First-principles data

compound; symmetry; case; measured; functional; remark; result
Ba5Ru2O10; C2221; -; -; DFT-r2SCAN; -; heat of formation -2.36 eV/atom
LaP3O9 (lanthanum polyphosphate); C222_1; conduction electrons; -; r2SCAN + spin-orbit coupling; The electrons are so heavy that they may hop rather than move in bands, which the calculation assumes; "Seebeck coefficient S at T = 300 K and doping concentration 1e+18 cm⁻³ -775 μV/K; Seebeck coefficient S at T = 300 K and doping concentration 1e+19 cm⁻³ -576 μV/K; Seebeck coefficient S at T = 300 K and doping concentration 1e+20 cm⁻³ -377 μV/K; Seebeck coefficient S at T = 300 K and doping concentration 1e+21 cm⁻³ -171 μV/K"
half-Heusler HfRuSb; -; -; -; DFT-r2SCAN; -; electron-phonon resistivity at 300 K 51.0 uOhm cm
C5H4MgN2O5; P21; -; -; r2SCAN and r2SCAN+rVV10; -; "refractive index nb (E ∥ b) 1.500; RI for light linearly polarised in the direction θ = 17° (from z), φ = 0° (from x) 1.663; RI for light linearly polarised in the direction θ = 73° (from z), φ = 180° (from x) 1.760"
TaO(AsO4); P4/n; -; -; DFT-r2SCAN; -; "phonon free energy at 50 K 77 meV atom⁻¹; phonon free energy at 100 K 76 meV atom⁻¹; phonon free energy at 200 K 67 meV atom⁻¹; phonon free energy at 298 K 52 meV atom⁻¹; phonon free energy at 600 K -29 meV atom⁻¹; phonon free energy at 1000 K -191 meV atom⁻¹"
YAgMgTe3; P2_1/m; -; -; HSE06 + spin-orbit coupling; -; "S (undoped, 600 K) -305 μV/K; S (undoped, 900 K) -274 μV/K"
YbPdH3; Pm-3m; -; -; DFT-r2SCAN; -; median phonon energy weighted by contribution to the resistivity at 77 K 10 meV
FeSn2F11; Ibam; -; -; r2SCAN+U; has imaginary modes; "maximum imaginary frequency in the phonon spectrum (given as negative) -127 1/cm; maximum phonon wavenumber 698 1/cm; frequency of the highest longitudinal optical (LO) mode at the Γ point 698 1/cm"
RbGdTe4; P4/nbm; T/K = 300; -; r2SCAN+rVV10; -; "lattice thermal conductivity 1.4 W/m-K; kL (no isotope scattering) 1.4 W/m-K; lattice thermal conductivity at a grain size of 100 nm 1.1 W/m-K; phonon thermal diffusivity 1.2 mm²/s; CV 1.15 MJ/(m³ K); heat-capacity-weighted anharmonic linewidth (% of frequency) 2.0"
CsAlSiO4; Pna21; -; CsAlSiO4 (phase not stated): refractive index = 1.574 (at 589 nm); DFT-r2SCAN; -; "electronic part of the relative permittivity (εel) 2.51; ε_ion 4.33; index of refraction 1.59; refractive index anisotropy (Δn) 0.001; below-gap reflectance 0.051; αe 9.18 Å³ per formula unit"
AgCuF6; R-3; T/K = 300; -; DFT-r2SCAN; -; "κL along a in a single 100 nm grain 5.7 W/m-K; κL along b in a single 100 nm grain 5.7 W/m-K; grain-interior phonon thermal conductivity parallel to c at 100 nm grain size 8.3 W/m-K"
PrCoSi; P4/nmm; -; -; r2SCAN+rVV10; -; "root-mean-square displacement of Pr along one axis at 0 K 0.034 Å; root-mean-square displacement of Co along one axis at 0 K 0.040 Å; root-mean-square displacement of Si along one axis at 0 K 0.048 Å"
TlLuSe2; R-3m; -; -; r2SCAN+rVV10; -; "root-mean-square displacement of Tl along one axis at 298 K 0.148 Å; root-mean-square displacement of Lu along one axis at 298 K 0.092 Å; root-mean-square displacement of Se along one axis at 298 K 0.095 Å"
LaY2ScSe6; R3; -; -; r2SCAN+rVV10 and r2SCAN; -; mean polar LO phonon energy 29 meV
LaMoO4; P4/nbm; -; -; r2SCAN+U; -; net magnetization 0.00 μ_B/atom
Ag2ZnSiTe4; I-42m; p-type conduction; -; r2SCAN + spin-orbit coupling; The undoped crystal's own electrons and holes change the coefficient by 10 μV/K or more up to 10¹⁸ per cm³ at 600 K and up to 10¹⁹ at 900 K, and the second set's often at heavier doping and lower temperature too. Those values, of which some even have their sign reversed, hang on the gap, and on giving electrons and holes the same relaxation time. r2SCAN usually makes a gap too narrow. HSE06 gives these bands a gap of 0.75 eV; "highest power factor normalised by the relaxation time at 300 K with a Seebeck coefficient of magnitude no less than 100 microvolts per K 5.2 ×10¹⁰ W/(m K² s); highest power factor normalised by the relaxation time at 600 K with a Seebeck coefficient of magnitude no less than 100 microvolts per K 29 ×10¹⁰ W/(m K² s)"
CuPS3; P4_2/mnm; T/K = 600; -; DFT-r2SCAN; -; "phonon frequency below which 50% of the heat is carried 37 1/cm; phonon frequency below which 90% of the heat is carried 62 1/cm"
post-perovskite sodium trifluorozincate; Cmcm; T/K = 300; -; DFT-r2SCAN; -; "κph ∥ a 3.7 W/m-K; LTC along the b-axis 1.7 W/m-K; phonon thermal conductivity parallel to c 3.0 W/m-K"
MgP6N12H4; Cmce; -; -; DFT-r2SCAN; -; "root-mean-square displacement of Mg along one axis at 298 K 0.082 Å; root-mean-square displacement of P along one axis at 298 K 0.057 Å; root-mean-square displacement of N along one axis at 298 K 0.073 Å; root-mean-square displacement of H along one axis at 298 K 0.155 Å"
Ba3SrY2Sb2O12; R3; -; -; DFT-r2SCAN; -; "Fröhlich α (electrons) 2.36; binding energy of the electron polaron 130 meV; electron effective mass including polaronic renormalisation 0.70 m0; mean polar LO phonon energy 53 meV"
cotunnite-type calcium dihydride; Pnma; -; -; DFT-r2SCAN; -; "average on-site force constant of Ca 109 N/m; average on-site force constant of H 48 N/m"
Na3In(PO4)2; C2/m; -; -; DFT-r2SCAN; -; "Frohlich parameter (hole) 7.7; Fröhlich coupling constant αe 3.7"
ZrSnO4; I-4m2; conduction electrons; -; r2SCAN + spin-orbit coupling; -; "peak τ-scaled power factor σS²/τ at 300 K 2.9 ×10¹⁰ W/(m K² s); peak τ-scaled power factor σS²/τ at 600 K 7.9 ×10¹⁰ W/(m K² s); peak τ-scaled power factor σS²/τ at 900 K 14 ×10¹⁰ W/(m K² s)"
CuAsS2; Pnma; p-type conduction; -; r2SCAN + spin-orbit coupling; The undoped crystal's own electrons and holes change the coefficient by 10 μV/K or more up to 10¹⁹ per cm³ at 600 K and up to 10²⁰ at 900 K, and the second set's often at heavier doping and lower temperature too. Those values, of which some even have their sign reversed, hang on the gap, and on giving electrons and holes the same relaxation time. r2SCAN usually makes a gap too narrow. HSE06 gives these bands a gap of 1.15 eV; "Seebeck coefficient S at T = 600 K and doping concentration 1e+18 cm⁻³ -157 μV/K; Seebeck coefficient S at T = 600 K and doping concentration 1e+19 cm⁻³ 340 μV/K; Seebeck coefficient S at T = 600 K and doping concentration 1e+20 cm⁻³ 255 μV/K; Seebeck coefficient S at T = 600 K and doping concentration 1e+21 cm⁻³ 131 μV/K"